Ba₄Cu₂O₃S₃ in P1, triclinic, neutral V_{Ba} center (site 4 of 4), 36-atom cell / PBE / average outward relaxation of the first-neighbor shell around the defect 0.305 Å / greatest distance moved by any host atom 0.592 Å
MgIr₂O₄ in Fd3̄m, cubic, neutral V_{O} center, 28-atom cell / PBEsol / average outward relaxation of the first-neighbor shell around the defect -0.161 Å / greatest distance moved by any host atom 0.250 Å
TiMoN₂ in P6₃/mmc, hexagonal, neutral V_{Ti} center, 32-atom cell / PBEsol / average outward relaxation of the first-neighbor shell around the defect 0.090 Å / greatest distance moved by any host atom 0.153 Å
Bi₃SbSe₂Te₄ in Cm, monoclinic, neutral V_{Se} center (site 1 of 2), 30-atom cell / r²SCAN+D3(BJ) / average outward relaxation of the first-neighbor shell around the defect -0.128 Å / greatest distance moved by any host atom 0.209 Å